Calculated properties

Compound & Symmetry & Case & Method & Energy relative to the unstrained cell [meV/atom] & Uniaxial stress, positive in tension [GPa] \\
\hline
orthorhombic tridymite (SiO$_2$) & C222$_1$, no. 20 & uniaxial strain ∥ [010]: -1.5% & rigid-ion Morse (force field) & 0.979 & -1.354 \\